DFT results

Calculations on trigonal MgP<sub>2</sub>O<sub>6</sub> (P-31m, trigonal) with PBEsol+D3(BJ) (remark: doubtful: it includes the strain energy of another functional's geometry) yield a formation energy per atom of -2.4 eV per atom. With PET-OMat-S (machine-learned potential), we obtain for rhombohedral Cd<sub>4</sub>La<sub>3</sub>GdPd<sub>8</sub> (R-3m, rhombohedral) a formation energy per atom of -0.7 eV per atom. Calculations on tetragonal Fe<sub>6</sub>IrPdAl<sub>8</sub> (I4/mmm, tetragonal) with GGA-PBEsol yield a formation energy per atom of -0.5 eV per atom. Calculations on rhombohedral Ni<sub>3</sub>Al<sub>3</sub>Si (R-3m, rhombohedral) with GGA-PBEsol yield a formation energy per atom of -0.5 eV per atom. Calculations on trigonal ZrVS<sub>4</sub> (P-3m1, trigonal) with r2SCAN+D3(BJ)-ATM yield a formation energy per atom of -1.4 eV per atom. With HSE06 hybrid DFT, we obtain for monoclinic Zn<sub>3</sub>Sn<sub>3</sub>S<sub>4</sub>Se<sub>2</sub> (C2/m, monoclinic) (remark: doubtful: it includes the strain energy of another functional's geometry) a formation energy per atom of -0.4 eV per atom. With rMS-RPBEl, we obtain for trigonal Ru<sub>3</sub>Ag<sub>2</sub>Co<sub>7</sub> (P3m1, trigonal) (remark: doubtful: it includes the strain energy of another functional's geometry) a formation energy per atom of 0.2 eV per atom. With MACE-MPA-0 (machine-learned potential), we obtain for triclinic Fe<sub>4</sub>As<sub>3</sub>PSe<sub>4</sub> (P1, triclinic) (P1 order with 40% unlike pairs) a formation energy per atom of -0.3 eV per atom. With N12, we obtain for rhombohedral Zr<sub>2</sub>IrCo<sub>3</sub> (R-3m, rhombohedral) (remark: doubtful: it includes the strain energy of another functional's geometry) a formation energy per atom of -0.5 eV per atom. Calculations on rhombohedral Na<sub>2</sub>InBiBr<sub>6</sub> (R3, rhombohedral) with GGA-PBEsol yield a formation energy per atom of -1.2 eV per atom. Calculations on tetragonal NaInGa<sub>4</sub>Se<sub>8</sub> (P-42m, tetragonal) with GGA-PBEsol yield a formation energy per atom of -0.6 eV per atom. Calculations on orthorhombic Ti<sub>3</sub>Ga<sub>4</sub> (Immm, orthorhombic) with SG4 yield a formation energy per atom of -0.5 eV per atom. Calculations on rhombohedral Ga<sub>7</sub>P<sub>4</sub>Sb<sub>3</sub> (R3m, rhombohedral) with PET-OMat-S (machine-learned potential) yield a formation energy per atom of -0.2 eV per atom. With r2SCAN meta-GGA, we obtain for tetragonal Ni<sub>2</sub>CoCuIn<sub>8</sub> (P422, tetragonal) a formation energy per atom of 0.0 eV per atom. With RPA@r2SCAN, we obtain for TiSiSe (P4/nmm) (remark: doubtful: it includes the strain energy of another functional's geometry) a formation energy per atom of -0.9 eV per atom. Calculations on monoclinic HfSn<sub>2</sub>PtSe<sub>8</sub> (P2/m, monoclinic) with SCAN (remark: doubtful: it includes the strain energy of another functional's geometry) yield a formation energy per atom of -0.6 eV per atom.